Simulation summary

PBE0-D3(BJ)/SMD//B3LYP-D4 gives the aqueous cleavage of the Si-As bond of Si(OH)3-AsH2 (a cluster model of arsenic-doped silicon) by HF2⁻ (1 M etchant, 3 more waters treated explicitly, associative channel) (remark: this method missed its lab check) a Gibbs energy of the reactant complex relative to the separated reactants (25 °C) of 7.2 kJ/mol, a Gibbs energy of the first transition state relative to the separated reactants (Si-F forms, 25 °C) of 64.7 kJ/mol, a Gibbs energy of the first intermediate relative to the separated reactants (adduct, 25 °C) of 35.6 kJ/mol, a Gibbs energy of the second intermediate relative to the separated reactants (with the bond broken and a new group on the center, 25 °C) of 11.6 kJ/mol and a Gibbs energy of the product complex relative to the separated reactants (25 °C) of -72.6 kJ/mol.

PBEsol ΔSCF on r2SCAN+rVV10 geometries gives a C atom (in CH3; bonded to 3 H, and to 2 Rh of the surface; one of 2 alike) of reacted SiMe3(NHSiMe3) (split into C4H13NSi2 (on Rh) and 2 × CH3 (on Rh)) on bare Rh(111) slab (surface concentration Γ = 1.01 nm⁻²) (remark: its lab check passed, but had no case like this; other products may be lower) a core-level C 1s binding energy (from the Fermi level, calibrated to one measured line) of 284.07 eV.

TASK on r2SCAN geometries predicts that 1.5×10²¹ cm⁻³ N-doped Si3Ge (P-4m2 host, Ge-site dopant fraction 12.5%) (ordered alloy, periodic array of neutral dopants, at the undoped r2SCAN lattice, site symmetry m, no spin-orbit coupling) (remark: not checked against measurements; another form is close in energy, and other methods may prefer it) has a magnetic moment per dopant of 1 μB, a magnetic moment on N of 0.06 μB and a magnetic moment on N's neighbors of 0.28 μB.

r2SCAN+rVV10//rev-vdW-DF2 predicts that HF adsorbed on Ru(0001) (remark: the same calculation in rev-vdW-DF2 missed its lab check) has an adsorption energy (negative if bound) of -0.33 eV.

harmonic transition-state theory on rev-vdW-DF2 gives the reaction Si2Cl6* → 2 SiCl3* on Si-terminated NiSi2(111) (remark: this method missed its lab check on barriers; a lower path, on which other bonds change too, may exist; only an estimate, as no saddle converged) a log10 of the forward rate constant in s⁻¹ (200 °C) of 2.0, a log10 of the forward rate constant in s⁻¹ (300 °C) of 3.8, a log10 of the forward rate constant in s⁻¹ (400 °C) of 5.2, a log10 of the backward rate constant in s⁻¹ (300 °C, per site at unit coverages) of -8.4 and a log10 of the reaction probability per collision from the gas (300 °C) of -9.3.

r²SCAN gives a Ga atom (bonded to 4 O; 2.72 Å from the defect) at an O vacancy (charge 0; the missing O was bonded to 1 In, 1 Ga and 1 Zn; nearest metals In at 1.5 Å, Zn at 1.7 Å, Ga at 2.7 Å, Zn at 2.9 Å and Zn at 3.5 Å) in amorphous InGaZnO4 of low density (4.75 g/cm³) (remark: not checked against measurements; a learned potential made the glass; includes a lasting rearrangement of the glass; with the core hole its sign may differ) an initial-state Ga 1s binding-energy shift (relative to its element's mean in the defect-free film) of 0.15 eV and an initial-state Ga 1s binding-energy shift (relative to the same atom without the defect) of 0.10 eV.

HISS gives Al_Hf in m-hafnium oxide (overall spin moment 2 μB when the defect charge is +1, 1 μB when it is 0) (remark: the same atoms are lower as another defect; such values missed their lab check) an emission width at 0 K (electron capture at charge +1) of 0.56 eV.

r²SCAN gives interstitial Ga in amorphous InGaZnO4 (net charge +3, mean of the cells) (remark: a learned potential made the glass) a Bader charge of Ga (at the start of migration) of 1.93 e, a net spin moment (at the start of migration) of 0 μB, a distance from Ga to its nearest atom (at the start of migration) of 1.81 Å and a strain energy of the glass (at the start of migration) of 5.36 eV.

RPBE on rescaled r2SCAN geometries predicts that a freestanding 0.96-nm-thick (100)-oriented thin film of Ir (iridium) (Fm-3m, #225) (5 monolayers) has a density of states at the Fermi level of 0.993 states/(eV atom).

GGA-PBEsol gives the band of the antisymmetric N-H stretch of NH2 bonded to Si (2 modes per cell) at the reacting site after the step N-H* + Hf(NMe2)4 → N-Hf(NMe2)3* + HNMe2 on β-Si3N4(0001) surface terminated with 6.0 NH2 and 6.0 NH per nm² (1.5 nm² per periodic cell) (remark: such values missed their lab check in r2SCAN+rVV10; the product may have lower forms) a harmonic wavenumber (intensity-weighted mean) of 3497 cm-1.

ωB97M-V/SMD//B3LYP-D4 with no outer waters gives aqueous [Hf(C2O4)(OH)4]²⁻ (distorted octahedral, singlet, ligand bound by 2 carboxyl O; ligand, in any protonation state: oxalate) a HOMO energy of -9.719 eV, a LUMO energy (may be a diffuse state) of 0.891 eV, a continuum solvation energy of -803.5 kJ/mol and a dipole moment (about the center of mass) of 7.34 D.

r2SCAN+rVV10//rev-vdW-DF2 predicts that Ir2P (Fm-3m) (remark: not checked against measurements) has a formation energy (from solid Ir and black phosphorus) of -0.46 eV per atom.